Simulation summary

According to hybrid DFT (HSE06), an O vacancy holding two H in amorphous In-Ga oxide (In:Ga = 1:5) (remark: a learned potential made the glass; not checked against measurements) has a σ(ΔE) over sites per H for vacancy filling from H2(g), q_empty = 0, q_filled = 0, EF = E_CBM of 0.09 eV and a σ(ΔE) over sites per H for vacancy filling from H2(g), q_empty = +2, q_filled = 0, EF = E_CBM of 0.42 eV.